First-principles data

Compound	Symmetry	Functional	ΔE_f [eV/atom]
Rb2PrPmSe4	P2/m	r2SCAN+rVV10	-2.0
trigonal CoFe4Ir7	P-3m1	DFT (r2SCAN)	-0.1
Sc3RhInAl2Ge2	Amm2	DFT (r2SCAN)	-0.8
FeNi2Pt	I4/mmm	DFT (r2SCAN)	-0.2
monoclinic K3O8P2Pr	P21/m	DFT (r2SCAN)	-2.8
Pb4InSb3O13	R3m	DFT (r2SCAN)	-1.6
Zr4AuGaC2	P-6m2	DFT (r2SCAN)	-0.8
Ag2Te2Se3	P-1	r2SCAN+rVV10	0.0
C36H42O2	P-1	r2SCAN+rVV10	-0.1
triclinic C14H12CaN2O10	P-1	r2SCAN+rVV10	-0.5
orthorhombic IrRu	Pmma	DFT (r2SCAN)	-0.1
hexagonal BLaNi3Pt	P6/mmm	DFT (r2SCAN)	-0.6
Zr3RuCu2	P4/mmm	DFT (r2SCAN)	-0.3
tetragonal InMgRh4Sc2	P4/mmm	DFT (r2SCAN)	-0.9
Tl4Ta2S11	P-1	r2SCAN+rVV10	-0.7
trigonal ordered LiVSe1.5S0.5	P3m1	DFT (r2SCAN)	-1.2
SrMgAl2	Cmcm	DFT (r2SCAN)	-0.2
tetragonal AuGaMg6	I4/mmm	DFT (r2SCAN)	-0.2
orthorhombic Ga5Rh2Y	Immm	DFT (r2SCAN)	-0.6
rhombohedral Au4InLaMg2	R-3m	DFT (r2SCAN)	-0.6
monoclinic KTh2(PO4)3 (potassium dithorium phosphate)	C2/c	DFT (r2SCAN)	-3.1
tetragonal F8Li2PuY	I-4	DFT (r2SCAN)	-3.9
tetragonal Mn4NiZr5	P4/mmm	DFT (r2SCAN)	-0.1
orthorhombic K3O4Pu	Cmmm	DFT (r2SCAN)	-2.3